At the transition-state theory with Eckart tunneling on PBE0-D3(BJ)//ωB97X-D3(BJ) level, the gas-phase reaction Al(CH3CH(CH3)O)(CH3)2 + cyclo[OSiH2OSiH2OSiH2OSiH2] → Al(OSiH2OSiH2OSiH2OSiH2OCH(CH3)2)(CH3)2 (second reactant: a molecular model of a siloxane ring of four Si; surface modeled: silica) (remark: not checked against measurements; overstated, as the saddle lies below the reactants) shows a log10 of the rate constant in cm³ molecule⁻¹ s⁻¹ (100 °C, high-pressure limit) of -9.6, a log10 of the rate constant in cm³ molecule⁻¹ s⁻¹ (200 °C, high-pressure limit) of -9.6, a log10 of the rate constant in cm³ molecule⁻¹ s⁻¹ (300 °C, high-pressure limit) of -10.1 and a log10 of the rate constant in cm³ molecule⁻¹ s⁻¹ (400 °C, high-pressure limit) of -11.0.